Computed values

tetragonal TiSiC2 (P-4m2, #115) by PBE -> elastic tensor component C13 128.6 GPa, elastic tensor component C33 293.1 GPa, elastic tensor component C44 53.77 GPa, VRH Poisson's ratio 0.346, polycrystalline longitudinal sound velocity 8.669 km/s, isotropic aggregate V_S 4.202 km/s
cubic ordered Cd0.75Zn0.25S (P-43m, #215), on the lattice of Cd3ZnSe4 by CHGNet 0.3.0 (machine-learned potential) -> VRH shear modulus G 13.54 GPa, Young's modulus (Voigt–Reuss–Hill average) 36.11 GPa, elastic tensor component C11 49.58 GPa, elastic tensor component C12 29.50 GPa, elastic tensor component C44 16.53 GPa, VRH Poisson's ratio 0.334